crystal & space group & system & functional & remark & result \\
\hline
NbSi$_2$ & P6$_2$22 & freestanding 1.1-nm-thick (0001)-oriented thin film, 5-atomic-layer-thick film & PBEsol on rescaled r2SCAN geometries & - & density of states at the Fermi level 0.912 states/(eV atom) \\
Si & Fd$\bar{3}$m & antimony impurity on silicon site at an intrinsic (vacancy-type) Frank partial dislocation, Burgers vector 1/3⟨111⟩, line along ⟨110⟩, fault plane (111), core structure: 5/7 ring, with every atom fourfold, one defect per 15.4 Å of line & HSE06 on r2SCAN geometries & not checked against measurements & most stable charge state (at the core, Fermi level at mid-gap) 1 e; most stable charge state (in the bulk, Fermi level at mid-gap) 1 e \\
α-Al$_2$O$_3$ (0001) (hydroxylated, bridging OH: 15.3 nm⁻²) & - & Cl atom (in Cl5Ga2; bonded to 2 Ga) of the adsorbed product of the step O-H* + Ga2Cl6 → O-Ga2Cl5* + HCl, coverage 0.73 × 10¹⁴ cm⁻² & PBEsol ΔSCF on r2SCAN+rVV10 geometries & its lab check passed, but had no case like this; the product may have lower forms & core-level Cl 2p3/2 binding energy (from the vacuum level of the adsorbate-free surface, calibrated to one measured line) 203.11 eV \\
hydroxylated anatase-phase TiO$_2$ (001), terminal OH site density 4.7 per nm² & - & reaction O-H* + ZrCp(NMe2)3 → O-Zr(C5H5)(NMe2)2* + HNMe2 (first ligand exchange), 1.28 nm² simulation cell & r2SCAN+rVV10 & not checked against measurements & reaction energy (from the separated reactants to the separated products) -1.43 eV; reaction energy (from the separated reactants to the separated products, at the best site found) -1.87 eV; reaction energy (from the separated reactants to the adsorbed products, before desorption) -1.74 eV; desorption energy of the gaseous product 0.31 eV \\
wurtzite AlN & P6$_3$mc & $\mathrm{Si_{Al}}$-$\mathrm{V_{Al}}$ pair, total magnetic moment 2 μB for q = 0 and 1 μB for q = -1 & DD-r2SCAN + one-dimensional multiphonon theory with HSE06 coupling & from an extrapolated curve; other routes probably dominate; such values missed their lab check badly, and real capture can be far faster & direct multiphonon capture cross-section at 300 K (hole capture at charge -1) 1.3e-21 cm² \\
IrAl & Pm$\bar{3}$m & $\mathrm{Mg_{Ir}}$ defect & DFT-r2SCAN & - & Bader charge of Mg 1.60 e; magnetic moment of Mg 0 μB; relaxation volume 3.8 Å³; shortest Mg-Al distance 2.64 Å; shortest Mg-Ir distance 2.97 Å \\
the reaction CH3CH2CH2CH2* → CH3CH2CHCH2* + H* on Ir(100) & - & - & harmonic transition-state theory on rev-vdW-DF2 & this method missed its lab check on barriers & log10 of the forward rate constant in s⁻¹ (200 °C) 11.0; log10 of the forward rate constant in s⁻¹ (300 °C) 11.4; log10 of the forward rate constant in s⁻¹ (400 °C) 11.6; log10 of the backward rate constant in s⁻¹ (300 °C, per site at unit coverages) 5.4 \\
a shorted capacitor of polar (Pca21) Hf0.5Zr0.5O2 (001) between O-ended RuO2(100) electrodes & - & 8 cation planes thick, ordered alloy, rutile RuO2 strained to fit the film, abrupt single-domain model, polarization counted from cubic fluorite, with 1/2 O added for each outermost cation at its top interface & r2SCAN+rVV10 & not checked against measurements; sensitive to spin & difference between the polarities in the two interfaces' mean electron barrier (polarized up minus down) 0.68 eV \\
NbAl$_3$ & I4/mmm & V_Nb–N complex, nearest neighbors of N: 5 Al & DFT-r2SCAN & rough, from a coarse k-mesh & relaxation volume -0.6 Å³ \\
monoclinic HfO$_2$($\bar{1}$11) fluorinated to 18.3 F atoms/nm² & - & surface Hf atom (bonded to 3 O and 4 F, and to O of the adsorbate; 2.1 Å below the adsorbate-free surface's top heavy atom) beside intact adsorbed EtCOOH, coverage 0.76 × 10¹⁴ cm⁻² & PBEsol ΔSCF on r2SCAN+rVV10 geometries & its lab check passed, but had no case like this; the surface is metastable, as it has a lower form; a bond of the surface opens; less sure for a transition metal in a compound & core-level Hf 4f7/2 binding-energy shift (relative to the substrate's own line) 1.01 eV \\
non-crystalline SiBCN with 8 atom % H (represented by Si$_{28}$B$_{24}$N$_{54}$C$_8$H$_{10}$) & - & reaction B-N + HBr → B-Br + H-N of one molecule with one B-N bond, minimum from a search over such bonds & rev-vdW-DF2 on r2SCAN+rVV10 geometries & the same calculation in r2SCAN+rVV10 missed its lab check on reaction energies; the glass is a bond-switching model; this glass's gap and easiest reactions may be those of defects; the attacked bond doesn't fully break & reaction energy (from the free gas and the empty glass, negative if favourable) -1.86 eV \\
Si$_2$CN$_4$ & Aea2 & $\mathrm{Al_{C}}$ defect & DD-RSH-CAM & the carriers may be the host's own; a charge may not be stable; this method missed its lab check & transition level above valence band (-1/-3) 5.58 eV; transition level below conduction band (-1/-3) 1.88 eV \\
reaction CH4* → CH3* + H* on Si-terminated tetragonal MoSi2(112) precovered with 6.5 CH3 per nm² & - & periodic surface cell of 1.24 square nanometres & harmonic transition-state theory on RPBE//rev-vdW-DF2 & the surface itself rearranges; the layer rearranges into a higher form than its reference, and a lower one may exist; an adsorbed state may be short-lived; the layer has a lower arrangement that the search missed; may include a further rebuilding of the surface & log10 of the backward rate constant in s⁻¹ (300 °C, per site at unit coverages) 2.5 \\
gas-phase dissociative ionization e⁻ + Mo(NtBu)2(NMe2)2 → Mo(NtBu)2(NMe2) + NMe2⁺ (rearranged) + 2 e⁻ & - & - & r2SCAN-D4//ωB97X-D3(BJ) & not checked against measurements & thermochemical threshold energy at 0 K 9.05 eV \\
amorphous indium zinc oxide with an atomic In:Zn ratio of 2:1 & - & hydroxyl's O at an O vacancy holding two H (charge +2) & LAK ΔSCF on r2SCAN geometries & a learned potential made the glass; without the cell's charged background, about 0.2 eV higher per unit of positive charge; some sites include a lasting rearrangement of the glass & core-level O 1s binding-energy shift (relative to its element's mean in the defect-free film, mean over 8 sites) 1.68 eV; core-level O 1s binding-energy shift (relative to its element's mean in the defect-free film, lowest of 8 sites) 1.29 eV; core-level O 1s binding-energy shift (relative to its element's mean in the defect-free film, highest of 8 sites) 2.24 eV \\
additional W atom in organosilicate glass (SiCOH) containing one CH3 group for every three Si & - & charge state q = +1, electron chemical potential at midgap, average over the cells' most stable sites & r2SCAN+rVV10 on r2SCAN geometries & not checked against measurements; the glass is a bond-switching model & solution energy (against bulk W) 5.74 eV; solution energy (against a free W atom) -2.61 eV \\